Crystal & Symmetry & Case & Theory & Remark & Net moment [μB per atom] \\
\hline
Ni5Pd3 & I4/mmm & (001)-plane biaxial strain: +0.5% & GGA-PBE & - & 0.59 \\
Fe3Co2Ni & P-3m1 & - & GGA-PBEsol & - & 2.03 \\
RhCo & P-6m2 & - & PW91 & - & 0.93 \\
MgV2Nb2O9 & Cmc21 & - & r²SCAN & - & 0.00 \\
TlNaNiF4 & I4mm & - & GGA-PBEsol & - & 0.29 \\
FeNi5O6 & C2/m & - & GGA-PBE & not the ground state; doubtful & 1.16 \\
Co6VO8 & R-3m & - & r²SCAN & - & 0.07 \\
Ta6Ni16Ge7 & Fm-3m & - & GGA-PBE & - & 0.00 \\